At the HSE06-D3(BJ)//r²SCAN+rVV10 level, the etch step (*Si)(*SiH)2Si(OH) + H2O(g) → (*Si)(*SiH)Si(OH)2 + *SiH2 (H2O breaking the Si-Si chain bond) on (110)-oriented silicon in which every top surface atom carries one H atom (1.25 nm² cell) (remark: r2SCAN+rVV10 missed its lab check on barriers) shows an activation energy from the adsorbed state of 2.33 eV, a TS energy relative to isolated reactants of 1.98 eV and a reverse barrier of 1.62 eV.
At the HSE06-D3(BJ)//r²SCAN+rVV10 level, the reaction CH3O3S* + H2 → MeSO3H + H* at a full inhibitor layer of methanesulfonic acid (bound by MeSO3H + OH* → CH3SO3* + H2O; 0.7 per nm²) on methylated amorphous SiO2 with 2.8 × 10¹⁴ Si-CH3/cm² and 1.4 × 10¹⁴ OH/cm² (SiOCH model) (1.45 nm² cell) (remark: r2SCAN+rVV10 missed its lab check on layers' densities and losses; one patch of a glass that a learned potential made; the slab may have a lower form) shows an activation barrier from the adsorbed state of 1.71 eV, an ETS relative to the separated reactants of 1.60 eV, a reaction energy before product desorption, relative to the separated reactants of 0.67 eV, a reaction energy to the fully separated products, referenced to the separated reactants of 1.26 eV and a product desorption energy of 0.59 eV.